{"formula": "bixbyite Y2O3", "case": "Mn interstitial migration, path: the lowest for long-range travel, charge +2", "xc": "HSE06", "remark": "a rival form or path lies close; the supercell may bias an open shell's anisotropy; not checked against measurements", "biaxial strain sensitivity of the activation energy for migration, (001) plane, tension positive, signed minimum over orientations [meV/%]": -29, "maximum ∂Em/∂ε_biax over orientations, (001) plane, tensile strain positive [meV/%]": 37, "min. dE_m/dε over orientations (uniaxial stress ∥ [110], tensile ε > 0) [meV/%]": -59, "largest (most positive) strain coefficient of the migration energy among orientations, under uniaxial tension along [110] [meV/%]": 69}
{"formula": "MgO", "case": "Cr interstitial migration, path: the lowest for long-range travel, charge +1", "xc": "HSE06", "remark": "the supercell may bias an open shell's anisotropy; not checked against measurements", "biaxial strain sensitivity of the activation energy for migration, (001) plane, tension positive, signed minimum over orientations [meV/%]": -294, "maximum ∂Em/∂ε_biax over orientations, (001) plane, tensile strain positive [meV/%]": 135, "min. dE_m/dε over orientations (uniaxial stress ∥ [110], tensile ε > 0) [meV/%]": -170, "largest (most positive) strain coefficient of the migration energy among orientations, under uniaxial tension along [110] [meV/%]": 64}